Computed values

We ran the study of a defect (r2SCAN, against HSE06's band edges) on the Ca_i defect in polar orthorhombic zirconium(IV) oxide and found that its defect formation energy at mid-gap under the most favorable growth conditions is 3.67 eV and its energy to form the interstitial from its elemental reservoir at a mid-gap Fermi level is 2.07 eV. We ran the study of a defect (r2SCAN, against HSE06's band edges, with one trapped carrier's self-interaction removed) on Zn on Al's site in KAlO2 in Pbca and found that its defect formation energy at mid-gap under the most favorable growth conditions is 0.29 eV. When the Fe_i defect in Cd7ZnTe8 in F-43m, No. 216 is calculated with the study of a defect (r2SCAN+rVV10, against HSE06's band edges), the defect formation energy at mid-gap under the most favorable growth conditions is 2.04 eV and the energy to form the interstitial from its elemental reservoir at a mid-gap Fermi level is 2.04 eV. We ran the study of a defect (r2SCAN, against HSE06's band edges) on the Se_i defect in ZnHfN2 in P3m1, No. 156 and found that its defect formation energy at mid-gap under the most favorable growth conditions is 6.18 eV and its energy to form the interstitial from its elemental reservoir at a mid-gap Fermi level is 4.48 eV. We ran the study of a defect (r2SCAN, against HSE06's band edges) on the Au_i defect in Sr3MgSi2O8 (tristrontium magnesium disilicate) in C2/c, No. 15 and found that its defect formation energy at mid-gap under the most favorable growth conditions is 4.38 eV and its interstitial incorporation energy of gold from its elemental phase, with the Fermi level at the centre of the band gap is 4.38 eV. When Cu on Y's site in orthorhombic Y2Mo3O12 in Pbcn is calculated with the study of a defect (r2SCAN, against HSE06's band edges), the defect formation energy at mid-gap under the most favorable growth conditions is 1.92 eV. We ran the study of a defect (r2SCAN, against HSE06's band edges) on interstitial Sc in dolomite-type SrSn(BO3)2 in R-3 and found that its defect formation energy at mid-gap under the most favorable growth conditions is 3.68 eV and its energy to form the interstitial from its elemental reservoir at a mid-gap Fermi level is -1.64 eV. We ran the study of a defect (r2SCAN+rVV10, against HSE06's band edges) on the N_O defect in brownmillerite-type Sr2In2O5 and found that its defect formation energy at mid-gap under the most favorable growth conditions is 2.51 eV. When the Rh_Ge defect in BeGeAsP in Cc, No. 9 is calculated with the study of a defect (r2SCAN, against HSE06's band edges), the defect formation energy at mid-gap under the most favorable growth conditions is 2.03 eV. We ran the study of a defect (r2SCAN, against HSE06's band edges) on the Bi_Mg defect in MgZn7O8 in P3m1, No. 156 and found that its defect formation energy at mid-gap under the most favorable growth conditions is 0.27 eV. When the C_i defect in Mg2CdSeS2 in Cmc21, No. 36 is calculated with the study of a defect (r2SCAN+rVV10, against HSE06's band edges), the defect formation energy at mid-gap under the most favorable growth conditions is 5.17 eV and the energy to form the interstitial from its elemental reservoir at a mid-gap Fermi level is 5.17 eV. When the Fe_In defect in c-diindium trioxide is calculated with the study of a defect (r2SCAN, against HSE06's band edges), the defect formation energy at mid-gap under the most favorable growth conditions is 0.60 eV. We ran the study of a defect (r2SCAN, against HSE06's band edges) on the P_i defect in kyanite (Al2SiO5) and found that its defect formation energy at mid-gap under the most favorable growth conditions is 7.70 eV and its energy to form the interstitial from its elemental reservoir at a mid-gap Fermi level is 7.70 eV. When the Li_Ga defect in Ag2Ga2SeS3 in C2, No. 5 is calculated with the study of a defect (r2SCAN, against HSE06's band edges), the defect formation energy at mid-gap under the most favorable growth conditions is 1.31 eV and the defect formation energy E_f (most stable site, E_F at mid-gap, growth conditions favoring the defect) is 1.31 eV. We ran the study of a defect (r2SCAN, against HSE06's band edges) on the Ge_Se defect in MgBeSe2 in I-42d, No. 122 and found that its defect formation energy at mid-gap under the most favorable growth conditions is 2.74 eV. We ran the study of a defect (r2SCAN+rVV10, against HSE06's band edges) on substitutional vanadium on the Sn site in SnPOF7 in Pbca, No. 61 and found that its defect formation energy at mid-gap under the most favorable growth conditions is -0.11 eV.